Computed values

[SevenNet-l3i5 (machine-learned potential)] La2Se2HF [No. 187]: E_f = -2.28 eV/atom
[r²SCAN+rVV10] Ru2NiAl3 [No. 123]: E_f = -0.72 eV/atom
[rev-vdW-DF2] Cd2SSe [No. 8]: E_f = -0.64 eV/atom
[AM05] CsBrF2 [No. 166]: E_f = -1.80 eV/atom
[LDA] HfIrCu4 [No. 216]: E_f = -0.30 eV/atom
[HSE06] La6Sb2Bi3As [No. 5]: E_f = -1.45 eV/atom
[r²SCAN+rVV10] PbHgSeTe [No. 187]: E_f = -0.17 eV/atom
[HSE06+D3(BJ)] PdNb2S4Se2 [No. 12]: E_f = -0.98 eV/atom
[HSE06] Ca6Ni2PdIn3 [Cmmm]: E_f = -0.31 eV/atom
[LAK] HfTi2Fe3Al6 [Imm2] (remark: doubtful: it includes the strain energy of another functional's geometry): E_f = -0.12 eV/atom
[PBEsol] In8P7As [P3m1]: E_f = -0.20 eV/atom
[PBEsol] Cs2ZrCl6 [No. 164]: E_f = -2.08 eV/atom; vs lab value: Cs2ZrCl6 (Fm-3m): formation enthalpy -1992 kJ/mol, or -2.294 eV/atom (298 K)
[HSE06] CaAu3SnGe [No. 187]: E_f = -0.23 eV/atom
[r2SCAN] Cs2SrSn2SeS3 [No. 8]: E_f = -1.29 eV/atom
[vdW-DF-cx] ScSe [No. 187]: E_f = -1.61 eV/atom
[r2SCAN] ZrPtGe2 [P4/nmm]: E_f = -0.66 eV/atom
[PBEsol] MgHg3S2Te2 [R3m]: E_f = -0.30 eV/atom
[HSE06] SrCaPd2Si2 [P4mm]: E_f = -0.70 eV/atom
[LAK] CoMg [No. 221]: E_f = 0.27 eV/atom
[r²SCAN+rVV10] YRu2P2 [I4/mmm] (remark: doubtful: it includes the strain energy of another functional's geometry): E_f = -1.14 eV/atom
[HSE06] HfTi2Fe6Sn3 [No. 71]: E_f = 0.17 eV/atom
[LDA] LaScP2 [No. 123]: E_f = -1.38 eV/atom
[r²SCAN+SOC] Pt5SnSi [No. 123]: E_f = -0.52 eV/atom
[PET-OMat-S (machine-learned potential)] B2PSb [No. 12]: E_f = 0.88 eV/atom
[r²SCAN+D3(BJ)] Sn4Se5S [No. 10]: E_f = -0.44 eV/atom
[MACE-MPA-0 (machine-learned potential)] CaPdSb2O6 [No. 146]: E_f = -1.46 eV/atom
[PET-OMAD-S (machine-learned potential)] TiTaMo2 [Fm-3m]: E_f = -0.11 eV/atom
[r²SCAN+D3(BJ)-ATM] CdBe7S5Se3 [P3m1] (remark: doubtful: it includes the strain energy of another functional's geometry): E_f = -1.03 eV/atom
[r²SCAN+rVV10] rucklidgeite (PbBi2Te4): E_f = -0.33 eV/atom; vs lab value: formation enthalpy -168.5 kJ/mol (298 K)
[r2SCAN] SnPbSi2Te6 [P312] (remark: doubtful: it includes the strain energy of another functional's geometry): E_f = -0.22 eV/atom
[PET-OMAD-S (machine-learned potential)] YScIn2N4 [No. 8]: E_f = -0.88 eV/atom
[PBEsol] CaAl2Se4 [No. 66]: E_f = -1.20 eV/atom